First-principles data

Crystal  Space group  Case  Theory  Remark  Result
In5AlP5As  P3m1  -  DFT (PBEsol)  -  lowest zone-center optical phonon frequency (negative if imaginary) 32.85 cm^-1; average lattice thermal conductivity at room temperature 21.07 W/mK; κ_L perpendicular to c at room temperature 24.46 W/mK; directionally averaged lattice thermal conductivity at room temperature without isotope scattering 21.14 W/mK
SrCaPbSnO6  Pc  -  DFT (PBEsol)  -  average electron effective mass 0.50 m₀
Au2P2Se3S  Cm  -  HSE06+D3(BJ)  doubtful: it includes the strain energy of another functional's geometry  excess enthalpy over a mechanical mixture of Pm AuPS2 and Pm AuPSe2 16.36 meV per atom
AsOF  P-1  -  rVV10  -  computed smallest direct gap 3.503 eV
Mo6PtAg  Pm-3  -  DFT (r2SCAN)  -  volume per atom 16 Å³/atom
TiTeSe2S2  P-1  +3.6% biaxial strain in the (100) plane  r2SCAN+D3(BJ)  -  lowest zone-center optical phonon frequency (negative if imaginary) -64.66 cm^-1
BaZn2Al  R-3m  -  DFT (LDA)  -  E_f -0.2 eV atom⁻¹
YCu2P2  P-3m1  -  LDA+SOC  doubtful: it includes the strain energy of another functional's geometry  E_f -0.8 eV atom⁻¹
InGaBAs3  Imm2  -  HSEsol  -  computed band gap 0.7 eV
FrRbSe2S2  C2/m  -  DFT (PBEsol)  -  ⟨d_NN⟩ for Se 2.198 Å; ⟨d_NN⟩ for S 2.198 Å
CGe2Si5  R3m  -  hybrid DFT (HSE06)  -  mean density of states in a window of roughly ±0.2 eV centred on E_F 0.026 states/eV per atom
GePb8C  R3m  -  r2SCAN+rVV10  -  mean density of states in a window of roughly ±0.2 eV centred on E_F 0.320 states/eV per atom
BaAgP  P-6m2  -3% uniaxial strain along [0001]  hybrid DFT (HSE06)  -  a-axis length 4.487 Å; c lattice constant 4.414 Å; calculated density 5.959 g/cm^3; average nearest-neighbor distance 2.861 Å; shortest P–neighbor distance in the first coordination shell 2.591 Å; maximum first-shell bond length around phosphorus 2.591 Å
SrMgHgN2  I4mm  -  MACE-MPA-0 (machine-learned potential)  -  lowest zone-center optical phonon frequency (negative if imaginary) -201.0 cm^-1
BaCaSbF  P4/nmm  in the BaCaAsF lattice  hybrid DFT (HSE06)  -  computed band gap 1.6 eV
MnCo2AgN  P4/mmm  -  hybrid DFT (HSE06)  -  volume per atom 12 Å³/atom